DFT results

Task: estimate the r2SCAN+rVV10 result for C22H14O (space group P-1).
Answer: number of electrons in occupied 2p states per C atom 2.8, barycentre of the filled part of the C 2p band referenced to the valence band edge Ev -4.97 eV, number of electrons in occupied 1s states per H atom 0.7, barycentre of the filled part of the H 1s band referenced to the valence band edge Ev -6.08 eV, number of electrons in occupied 2p states per O atom 4.2 and barycentre of the filled part of the O 2p band referenced to the valence band edge Ev -5.82 eV

Task: estimate the r2SCAN result for Sr12Pd6Bi (space group Im-3).
Answer: number of electrons in occupied 4d states per Pd atom 9.7, occupied Pd 4d band centre relative to EF -2.77 eV, number of electrons in occupied 6s states per Bi atom 1.9, occupied Bi 6s band centre relative to EF -10.57 eV, number of electrons in occupied 6p states per Bi atom 4.9 and occupied Bi 6p band centre relative to EF -2.06 eV

Q: What does r2SCAN+U+rVV10 give for C12H18MnO14S2 (space group P-1)?
A: The number of electrons in occupied 3d states per Mn atom is 5.2, the barycentre of the filled part of the Mn 3d band referenced to the valence band edge Ev is -1.83 eV, the number of electrons in occupied 1s states per H atom is 0.4, the barycentre of the filled part of the H 1s band referenced to the valence band edge Ev is -7.94 eV, the number of electrons in occupied 2p states per C atom is 2.5 and the barycentre of the filled part of the C 2p band referenced to the valence band edge Ev is -5.87 eV.

Task: estimate the r2SCAN+U result for AgMn7O12 (space group Im-3).
Answer: number of electrons in occupied 4d states per Ag atom 9.9, occupied Ag 4d band centre relative to EF -1.75 eV, number of electrons in occupied 3d states per Mn atom 4.9, occupied Mn 3d band centre relative to EF -4.57 eV, number of electrons in occupied 2p states per O atom 5.0 and occupied O 2p band centre relative to EF -4.16 eV

Task: estimate the r2SCAN+U result for Li2NpSnBr8 (space group P-1).
Answer: number of electrons in occupied 4p states per Br atom 5.4 and barycentre of the filled part of the Br 4p band referenced to the valence band edge Ev -2.17 eV

Task: estimate the r2SCAN+rVV10 result for Rb2MgGeBr6 (space group Fm-3m).
Answer: number of electrons in occupied 4p states per Rb atom 6.0, barycentre of the filled part of the Rb 4p band referenced to the valence band edge Ev -9.95 eV, number of electrons in occupied 4s states per Ge atom 2.0, barycentre of the filled part of the Ge 4s band referenced to the valence band edge Ev -5.92 eV, number of electrons in occupied 4p states per Ge atom 1.6 and number of electrons in occupied 4p states per Br atom 5.6

Q: What does r2SCAN+U give for CoFe(PO4)F (space group Cc)?
A: The number of electrons in occupied 3d states per Co atom is 7.2, the barycentre of the filled part of the Co 3d band referenced to the valence band edge Ev is -3.44 eV, the number of electrons in occupied 3d states per Fe atom is 6.2, the barycentre of the filled part of the Fe 3d band referenced to the valence band edge Ev is -3.28 eV, the number of electrons in occupied 3p states per P atom is 1.0 and the barycentre of the filled part of the P 3p band referenced to the valence band edge Ev is -6.93 eV.

Q: What does r2SCAN give for Ti6Co2Zn (space group Immm)?
A: The number of electrons in occupied 3d states per Ti atom is 2.9, the occupied Ti 3d band centre relative to EF is -1.59 eV, the number of electrons in occupied 3d states per Co atom is 7.9, the occupied Co 3d band centre relative to EF is -2.31 eV, the number of electrons in occupied 3d states per Zn atom is 9.9 and the occupied Zn 3d band centre relative to EF is -7.20 eV.

Task: estimate the r2SCAN+U result for MnRhAsO6 (space group P-31c).
Answer: number of electrons in occupied 4p states per As atom 1.1, occupied As 4p band centre relative to EF -6.70 eV, number of electrons in occupied 2p states per O atom 4.9 and occupied O 2p band centre relative to EF -4.04 eV

Task: estimate the r2SCAN result for BaRh2(P2O7)2 (space group P-1).
Answer: number of electrons in occupied 2p states per O atom 5.0 and barycentre of the filled part of the O 2p band referenced to the valence band edge Ev -4.50 eV

Task: estimate the r2SCAN+U result for CsUO3 (space group Pm-3m).
Answer: number of electrons in occupied 2p states per O atom 4.7 and barycentre of the filled part of the O 2p band referenced to the valence band edge Ev -2.22 eV

Q: What does r2SCAN+rVV10 give for C8H6Br3NO (space group Pca21)?
A: The number of electrons in occupied 2p states per N atom is 3.7, the barycentre of the filled part of the N 2p band referenced to the valence band edge Ev is -5.92 eV, the number of electrons in occupied 4p states per Br atom is 5.0 and the barycentre of the filled part of the Br 4p band referenced to the valence band edge Ev is -2.28 eV.

Task: estimate the r2SCAN result for HoPdGa (space group Pnma).
Answer: number of electrons in occupied 4p states per Ga atom 2.3 and occupied Ga 4p band centre relative to EF -2.53 eV

Task: estimate the r2SCAN result for MgB2O(OH)6 (space group P42/n).
Answer: number of electrons in occupied 1s states per H atom 0.4, barycentre of the filled part of the H 1s band referenced to the valence band edge Ev -6.18 eV, number of electrons in occupied 2p states per B atom 1.1, barycentre of the filled part of the B 2p band referenced to the valence band edge Ev -5.40 eV, number of electrons in occupied 2p states per O atom 5.0 and barycentre of the filled part of the O 2p band referenced to the valence band edge Ev -3.20 eV

Task: estimate the r2SCAN result for La12Ni6Al (space group Im-3).
Answer: number of electrons in occupied 5d states per La atom 2.3, occupied La 5d band centre relative to EF -1.62 eV, number of electrons in occupied 4f states per La atom 0.2, occupied La 4f band centre relative to EF -1.45 eV, number of electrons in occupied 3d states per Ni atom 8.8 and occupied Ni 3d band centre relative to EF -2.14 eV

Q: What does r2SCAN give for Ag2InGa2 (space group P63/mmc)?
A: The number of electrons in occupied 4s states per Ga atom is 1.3, the occupied Ga 4s band centre relative to EF is -6.03 eV, the number of electrons in occupied 4p states per Ga atom is 2.1 and the occupied Ga 4p band centre relative to EF is -3.21 eV.

Q: What does r2SCAN give for HoZnPO (space group R-3m)?
A: The number of electrons in occupied 5d states per Ho atom is 1.5, the barycentre of the filled part of the Ho 5d band referenced to the valence band edge Ev is -4.76 eV, the number of electrons in occupied 3d states per Zn atom is 10, the barycentre of the filled part of the Zn 3d band referenced to the valence band edge Ev is -7.54 eV, the number of electrons in occupied 3p states per P atom is 4.6 and the barycentre of the filled part of the P 3p band referenced to the valence band edge Ev is -3.09 eV.

Q: What does r2SCAN give for Cs3RbV2O7 (space group C2/m)?
A: The number of electrons in occupied 2p states per O atom is 4.9 and the barycentre of the filled part of the O 2p band referenced to the valence band edge Ev is -1.46 eV.

Task: estimate the r2SCAN+rVV10 result for BaCeSe4 (space group C2/m).
Answer: number of electrons in occupied 5p states per Ba atom 6.0, occupied Ba 5p band centre relative to EF -12.64 eV, number of electrons in occupied 5d states per Ce atom 2.1, number of electrons in occupied 4f states per Ce atom 1.0, occupied Ce 4f band centre relative to EF -0.89 eV and number of electrons in occupied 4p states per Se atom 4.6

Task: estimate the r2SCAN result for Au4Sn2BiSb (space group I4/mmm).
Answer: number of electrons in occupied 5d states per Au atom 9.6, occupied Au 5d band centre relative to EF -4.79 eV, number of electrons in occupied 5s states per Sn atom 1.8, occupied Sn 5s band centre relative to EF -6.96 eV, number of electrons in occupied 5p states per Sn atom 2.5 and occupied Sn 5p band centre relative to EF -3.35 eV

Task: estimate the r2SCAN result for BaNiRhZn (space group R3m).
Answer: number of electrons in occupied 3d states per Zn atom 10 and occupied Zn 3d band centre relative to EF -7.24 eV

Q: What does r2SCAN give for Y2Sc4S9 (space group P-3c1)?
A: The number of electrons in occupied 4d states per Y atom is 1.7, the number of electrons in occupied 3d states per Sc atom is 1.5, the number of electrons in occupied 3p states per S atom is 4.8 and the barycentre of the filled part of the S 3p band referenced to the valence band edge Ev is -1.93 eV.

Task: estimate the r2SCAN result for Ca5AuGa2 (space group I4/mcm).
Answer: number of electrons in occupied 5d states per Au atom 9.9, occupied Au 5d band centre relative to EF -4.46 eV, number of electrons in occupied 4s states per Ga atom 1.5, occupied Ga 4s band centre relative to EF -5.82 eV, number of electrons in occupied 4p states per Ga atom 3.2 and occupied Ga 4p band centre relative to EF -1.32 eV

Task: estimate the r2SCAN+rVV10 result for K2InI3 (space group Immm).
Answer: number of electrons in occupied 3p states per K atom 6.0, barycentre of the filled part of the K 3p band referenced to the valence band edge Ev -13.60 eV, number of electrons in occupied 5s states per In atom 2.0, barycentre of the filled part of the In 5s band referenced to the valence band edge Ev -2.82 eV, number of electrons in occupied 5p states per In atom 1.0 and number of electrons in occupied 5p states per I atom 5.6